Simulation summary

At the r2SCAN level, a neutral B vacancy (6-fold site) in IrB3 in P63/mmc (32-atom cell) shows a mean density of states in a window of roughly ±0.4 eV centred on EF of 0.347 states/eV per atom. At the HSE03 level, a tetragonal Nb2MnPd(110) slab in P4/mmm (6.1-Å-thick slab) shows a WF of 4.3 eV. According to PBEsol, a neutral H interstitial (H(i)) in tetragonal Sr2GeO4 in I4/mmm (35-atom simulation cell, with respect to the elemental phases) has an E_form of 1.8 eV. According to SevenNet-l3i5 (machine-learned potential), orthorhombic Ti17Sn in Cmme (two widely spaced dopants) has a pairwise interaction energy ΔE_int (positive = repulsive) of 0.001 eV. According to r2SCAN, the (100) surface of Pd6Cu2Ge in C2/m (8.0 Å film) has a surface formation energy of 1.6 J m-2. According to PET-OMat-S (machine-learned potential), the neutral Ga self-interstitial (Ga(i)) in cubic WGa4 in Im-3m (25-atom simulation cell, W-rich chemical potentials) has an E_form of 0.4 eV. At the HSE06 level, Nb on the vanadium site (Nb(V)) (site 1 of 2) in orthorhombic BaV2O6 in C222 (on 1 of 6 sublattice sites) shows a calculated largest energy gap near the Fermi level of 4.499 eV and a calculated energy separation between the highest filled and lowest empty states of 4.499 eV. At the HSE06 level, the (110) surface of La4YIn5 in P4/mmm (10.8 Å film) (remark: doubtful: it includes the strain energy of another functional's geometry) shows a surface formation energy of 0.8 J m-2. According to PBEsol, a (110) slab of perite (PbBiO2Cl) (10.2-Å-thick slab) has an ionization potential (IP) of 5.3 eV. According to r2SCAN+rVV10, hexagonal MoTe2 in P-6m2 has a lattice parameter a of 3.547 angstrom and a cell length c of 28.72 angstrom. According to HSE03, the (11-20) surface of LaAuSn in P63mc (4.8 Å film) has an ionization potential (IP) of 3.6 eV. At the r2SCAN+D3(BJ) level, SrAg2Zn in R3m shows a mean density of states in a window of roughly ±0.4 eV centred on EF of 0.406 states/eV per atom.